Simulation summary

## In₂AgAu₆(100) (space group P4₂/mnm, no. 136), 17.8 Å slab
GAM results
WF: 4.32 eV

## Zn₄Cd₂SeTe₅ (space group P1, no. 1), antimony incorporated on the zinc sublattice (Sb_Zn) (site 1 of 4), 1 of 8 replaced
HSE06 results
energy of substitution: 2.75 eV

## Zn₂YBaGe₂ (space group P3̄m1, no. 164)
PBEsol results
bulk modulus: 63 GPa

## SrCaAuAg (space group F-43m), (110) surface, 5.2 Å film
HSE06 results
WF: 2.39 eV

## SnZnCa₂ (space group P4/mmm, no. 123), neutral calcium interstitial (Caᵢ), periodic cell with 32 atoms
r2SCAN results
DOS within ~0.4 eV of E_F: 0.437 states/eV per atom

## InTi₃ (space group Pm3̄m, no. 221)
r2SCAN+SOC results
remark: doubtful
average Fermi velocity: 2.037 10⁵ m/s

## Ga₂Mg(0001) (space group P6₃/mmc, no. 194), 6.8 Å slab
optB86b-vdW results
remark: doubtful: the cells may differ in a second way, such as a distortion that only some of them made, so their differences needn't come from the stated change
DOS within ~0.2 eV of E_F: 0.391 states/eV per atom

## Cu₂Ni₇ (space group P6̄2m, no. 189)
PBEsol+DMFT results
maximum PM-phase persistent d-shell moment: 0.340 μ_B
maximum short-time (τ = 0) d-shell moment: 1.040 μ_B

## HfZr2ZnP (space group Cmc21)
PET-OMAD-S (machine-learned potential) results
G_H: 41.83 GPa
Young's modulus E in the Hill approximation: 111.5 GPa
ω_max(Γ) of the simulation cell: 441.4 cm^-1
enthalpy of mixing ΔH_mix from the Cmcm end members Zr₃ZnP and Hf₃ZnP: -4.396 meV per atom
ν (Hill average): 0.332
speed of sound (longitudinal, polycrystalline): 4.593 km/s

## BaAgSeF (space group P4/nmm), (100) surface, 8.6 Å film
r2SCAN results
VBM depth below vacuum: 3.85 eV

## NbLaPO(100) (space group P4/nmm, no. 129), 8.0 Å slab
PBEsol results
WF: 3.51 eV

## SrAs2Se2S2 (space group P1)
HSE06 results
cell volume per atom: 28.5 Å3/atom

## Pt₂WTiSi₄ (space group P4/mmm, no. 123), niobium incorporated on the titanium sublattice (Nb_Ti), 1 of 4 replaced
r2SCAN+D3(BJ) results
energy of substitution: 0.40 eV

## Ta2Mo3 (space group P4/mmm), (110) surface, 9.0 Å film
HSE06 results
WF: 4.60 eV

## GaAlY₄Ca₂O₂ (space group I4/mmm, no. 139)
optB88-vdW results
DOS within ~0.4 eV of E_F: 0.437 states/eV per atom

## SrH2F4 (space group Fddd)
LDA results
remark: doubtful: it includes the strain energy of another functional's geometry
ΔH_f: -2.88 eV atom⁻¹